DFT results

Task: estimate the HSE06 result for TaLuSe4 (space group P2/c, No. 13) (under uniaxial strain of -3% in the [010] direction, other dimensions fixed).
Answer: lowest ω_opt(Γ) (< 0 if imaginary) 51.67 cm⁻¹

Q: What does LDA give for BiInMg (space group F-43m, No. 216)?
A: The lowest ω_opt(Γ) (< 0 if imaginary) is 64.48 cm⁻¹.

Q: What does HSE12s give for Pd2Pt (space group P-3m1, No. 164)?
A: The lowest ω_opt(Γ) (< 0 if imaginary) is 67.16 cm⁻¹.

Q: What does PET-OMAD-S (machine-learned potential) give for CsK3Cl4 (space group Cmmm) (+4.5% biaxial strain in the (010) plane)?
A: The lowest ω_opt(Γ) (< 0 if imaginary) is 41.79 cm⁻¹.